Relaxed structures from a DFT study of CoCp2 adsorbed on hydroxylated monoclinic ZrO2(-111), with 4.5 bridging OH per nm²

They can include metastable forms and reference structures, such as a clean host or a free molecule. Learned potentials proposed many of the starting structures, and made any amorphous part.

A slab (C10CoH22O78Zr36, net moment 1 μB), relaxed in r2SCAN+rVV10 with the first 45 atoms held:
147
Lattice="11.9703 0 0 -4.9808 11.1149 0 0 0 31" pbc="T T F"
H 0.136 2.003 5.001
H 6.455 5.707 5.001
H 0.808 9.414 5
H 7.439 2.711 5.131
H 1.79 6.416 5.131
H -3.862 10.115 5.135
O -0.314 2.757 5.399
O 6.005 6.461 5.4
O 0.357 10.167 5.4
O 7.946 3.331 5.665
O 2.297 7.037 5.664
O -3.355 10.739 5.665
O 10.665 0.424 6.316
O 5.014 4.129 6.315
O -0.636 7.834 6.316
O 4.149 0.677 6.63
O 8.146 0.699 6.563
Zr 9.684 2.355 6.648
O -1.501 4.382 6.631
O 2.496 4.404 6.561
Zr 4.033 6.059 6.648
O -3.155 8.109 6.562
O 4.819 8.087 6.63
Zr -1.617 9.764 6.647
Zr 3.741 2.632 7.046
Zr -1.91 6.337 7.046
Zr 4.411 10.042 7.046
Zr 6.226 0.108 7.101
Zr 0.575 3.813 7.1
Zr 6.894 7.518 7.101
O 1.75 2.014 7.175
O 8.07 5.719 7.178
O 2.42 9.424 7.178
Zr 0.501 0.4 7.405
Zr 6.821 4.106 7.405
Zr 1.17 7.811 7.405
O 5.89 2.14 7.743
O 0.24 5.845 7.743
O 6.559 9.55 7.743
O -0.659 2.231 8.026
O 5.661 5.936 8.027
O 0.011 9.641 8.027
O 8.57 3.07 8.241
O 2.919 6.775 8.241
O -2.731 10.48 8.24
O 3.797 3.009 8.989
O -1.852 6.72 8.986
O 4.465 10.424 8.993
O 6.691 0.197 9.324
O 1.036 3.898 9.314
O 7.351 7.609 9.319
O 0.242 0.317 9.545
O 6.561 4.017 9.546
O 0.912 7.724 9.547
Zr 5.565 2.028 9.845
Zr -0.087 5.734 9.844
Zr 6.221 9.447 9.857
O 4.248 0.463 10.009
O -1.405 4.17 10.004
O 4.913 7.873 10.018
Zr -0.283 2.34 10.167
Zr 6.036 6.046 10.167
Zr 0.39 9.752 10.169
Zr 8.62 3.56 10.257
Zr 2.967 7.256 10.263
Zr -2.68 10.966 10.258
O 9.742 1.732 10.42
O 4.09 5.426 10.413
O -1.557 9.136 10.42
Zr 8.438 0.155 10.603
Zr 2.775 3.861 10.585
Zr -2.877 7.57 10.579
O 1.779 1.872 10.883
O 8.094 5.585 10.875
O 2.447 9.282 10.889
O 7.306 1.995 11.119
O 1.647 5.691 11.112
O -3.995 9.408 11.108
O 4.542 2.878 11.444
O -1.111 6.582 11.44
O 5.211 10.297 11.46
O -0.211 2.856 12.186
O 6.088 6.523 12.194
O 0.438 10.246 12.196
O 8.986 3.687 12.39
O 3.335 7.341 12.391
O -2.304 11.072 12.396
O 8.085 0.045 12.713
O 2.447 3.75 12.693
O -3.203 7.458 12.682
Zr 1.527 1.777 13.018
Zr 7.841 5.491 13.017
Zr 2.195 9.181 13.019
O 0.267 0.183 13.261
Zr 7.764 2.091 13.312
O 6.588 3.884 13.27
Zr 2.117 5.785 13.33
O 0.934 7.583 13.264
Zr -3.542 9.494 13.313
Zr 4.599 3.255 13.384
Zr -1.053 6.966 13.377
Zr 5.264 10.677 13.435
O 9.839 1.556 13.719
Zr -1.353 3.556 13.764
O 4.186 5.211 13.81
Zr 4.969 7.242 13.785
O -1.465 8.924 13.804
O 6.522 8.876 13.82
Zr -0.681 10.944 13.786
O 5.843 1.49 13.879
O 0.19 5.194 13.872
O 3.319 1.756 14.123
O -2.333 5.474 14.121
O 3.994 9.14 14.074
O 0.376 2.557 14.773
O 6.714 6.273 14.772
O 1.067 9.972 14.769
O 8.656 3.123 15.043
O 2.996 6.84 15.038
O -2.673 10.537 15.042
H 1.594 10.632 15.235
H 0.886 3.208 15.268
H 7.228 6.93 15.254
H 1.862 0.191 15.416
H 8.201 3.879 15.431
H 2.556 7.608 15.422
H 11.279 0.704 15.85
C 5.642 11.027 16.191
H 8.679 0.98 16.362
C 9.248 0.076 16.536
H 7.045 9.36 16.686
C 6.041 9.755 16.721
C 3.794 9.968 17.123
C 4.883 9.071 17.206
H 2.782 9.772 17.446
H 4.858 8.072 17.615
Co 5.271 10.82 18.294
H 0.062 1.871 18.82
C 11.371 1.174 19.309
H 9.398 2.206 19.252
C 9.984 1.34 19.522
H -4.274 10.509 19.66
C 6.722 10.968 19.734
C 9.479 0.16 20.181
C 5.565 10.374 20.342
H 3.473 11.112 20.476
H 5.511 9.384 20.767

A slab (C10CoH22O78Zr36, net moment 1 μB), relaxed in r2SCAN+rVV10 with the first 45 atoms held:
147
Lattice="11.9703 0 0 -4.9808 11.1149 0 0 0 31" pbc="T T F"
H 0.136 2.003 5.001
H 6.455 5.707 5.001
H 0.808 9.414 5
H 7.439 2.711 5.131
H 1.79 6.416 5.131
H -3.862 10.115 5.135
O -0.314 2.757 5.399
O 6.005 6.461 5.4
O 0.357 10.167 5.4
O 7.946 3.331 5.665
O 2.297 7.037 5.664
O -3.355 10.739 5.665
O 10.665 0.424 6.316
O 5.014 4.129 6.315
O -0.636 7.834 6.316
O 4.149 0.677 6.63
O 8.146 0.699 6.563
Zr 9.684 2.355 6.648
O -1.501 4.382 6.631
O 2.496 4.404 6.561
Zr 4.033 6.059 6.648
O -3.155 8.109 6.562
O 4.819 8.087 6.63
Zr -1.617 9.764 6.647
Zr 3.741 2.632 7.046
Zr -1.91 6.337 7.046
Zr 4.411 10.042 7.046
Zr 6.226 0.108 7.101
Zr 0.575 3.813 7.1
Zr 6.894 7.518 7.101
O 1.75 2.014 7.175
O 8.07 5.719 7.178
O 2.42 9.424 7.178
Zr 0.501 0.4 7.405
Zr 6.821 4.106 7.405
Zr 1.17 7.811 7.405
O 5.89 2.14 7.743
O 0.24 5.845 7.743
O 6.559 9.55 7.743
O -0.659 2.231 8.026
O 5.661 5.936 8.027
O 0.011 9.641 8.027
O 8.57 3.07 8.241
O 2.919 6.775 8.241
O -2.731 10.48 8.24
O 3.798 3.009 8.989
O -1.851 6.721 8.986
O 4.465 10.425 8.992
O 6.691 0.197 9.324
O 1.037 3.898 9.314
O 7.351 7.609 9.319
O 0.242 0.317 9.545
O 6.561 4.018 9.546
O 0.912 7.725 9.547
Zr 5.565 2.028 9.845
Zr -0.087 5.734 9.844
Zr 6.222 9.447 9.857
O 4.248 0.464 10.009
O -1.405 4.171 10.004
O 4.913 7.873 10.017
Zr -0.282 2.34 10.167
Zr 6.036 6.046 10.167
Zr 0.39 9.752 10.169
Zr 8.62 3.56 10.257
Zr 2.967 7.256 10.263
Zr -2.679 10.966 10.258
O 9.743 1.732 10.42
O 4.09 5.426 10.413
O -1.556 9.136 10.42
Zr 8.439 0.155 10.603
Zr 2.775 3.862 10.585
Zr -2.876 7.57 10.578
O 1.779 1.872 10.883
O 8.094 5.586 10.875
O 2.447 9.283 10.889
O 7.307 1.996 11.119
O 1.648 5.692 11.112
O -3.995 9.409 11.107
O 4.543 2.879 11.444
O -1.111 6.582 11.44
O 5.211 10.297 11.46
O -0.21 2.857 12.185
O 6.089 6.524 12.194
O 0.439 10.247 12.196
O 8.986 3.688 12.39
O 3.336 7.342 12.391
O -2.303 11.073 12.396
O 8.086 0.045 12.713
O 2.448 3.75 12.693
O -3.202 7.459 12.682
Zr 1.528 1.778 13.017
Zr 7.841 5.492 13.017
Zr 2.196 9.181 13.02
O 0.267 0.183 13.258
Zr 7.764 2.091 13.312
O 6.588 3.885 13.271
Zr 2.118 5.786 13.33
O 0.935 7.584 13.264
Zr -3.541 9.495 13.312
Zr 4.6 3.256 13.383
Zr -1.052 6.967 13.377
Zr 5.265 10.678 13.434
O 9.839 1.557 13.717
Zr -1.352 3.557 13.763
O 4.187 5.212 13.809
Zr 4.97 7.243 13.786
O -1.464 8.925 13.804
O 6.522 8.876 13.817
Zr -0.68 10.945 13.786
O 5.843 1.491 13.878
O 0.191 5.195 13.871
O 3.319 1.756 14.123
O -2.332 5.474 14.121
O 3.994 9.141 14.078
O 0.378 2.558 14.772
O 6.714 6.274 14.772
O 1.068 9.973 14.77
O 8.658 3.123 15.043
O 2.998 6.841 15.038
O -2.673 10.538 15.042
H 1.594 10.631 15.237
H 0.887 3.21 15.266
H 7.228 6.93 15.256
H 1.862 0.192 15.416
H 8.202 3.879 15.432
H 2.558 7.608 15.424
H 11.293 0.72 15.822
C 5.669 11.04 16.179
H 8.698 0.977 16.367
C 9.278 0.08 16.541
H 7.096 9.393 16.669
C 6.088 9.778 16.715
C 3.846 9.974 17.148
C 4.944 9.088 17.224
H 2.841 9.772 17.489
H 4.935 8.094 17.646
Co 5.335 10.856 18.286
H 0.056 1.981 18.735
C -0.56 1.263 19.253
H 9.397 2.215 19.252
C 10.025 1.376 19.509
H -4.155 10.654 19.572
C 6.826 11.075 19.675
C 9.589 0.184 20.196
C 5.714 10.441 20.324
H 3.601 11.1 20.528
H 5.713 9.454 20.759
